Crystal; Case; Theory; Remark; WF of the uncoated surface [eV]
Al(111) (clean surface); ordered monolayer of the phosphonic acid C6H6F9O3P (R-PO(OH)2 → RPO3H* + ½ H2, R = 1H,1H,2H,2H-perfluorohexyl), grafting density 3.63 molecules/nm², 1 per simulation cell; rev-vdW-DF2; not checked against measurements; 4.25
Cu(110) (clean surface); ordered monolayer of the amine C6H7N (R-NH2 → RNH2*, R = phenyl), grafting density 4.46 molecules/nm², 2 per simulation cell; r2SCAN+rVV10 on rev-vdW-DF2 geometries; not checked against measurements; 4.56
Ir(111) (clean surface); ordered monolayer of the phosphonic acid C11H25O4P (R-PO(OH)2 → RPO3H* + ½ H2, R = 11-hydroxyundecyl), grafting density 5.24 molecules/nm², 1 per simulation cell; optB88-vdW on rev-vdW-DF2 geometries; "not checked against measurements; noisy by about 0.05 eV"; 5.77